DFT results

| compound | theory | work of interfacial separation [J m⁻²] | closest atomic contact across the interface [Å] | interface dipole [eV] |
|---|---|---|---|---|
| ZrO$_{2}$ (100) [P4$_{2}$/nmc] with a CaTiO$_{3}$ (010) [Pnma] overlayer | r2SCAN+rVV10 | 1.87 | 1.88 | 1.07 |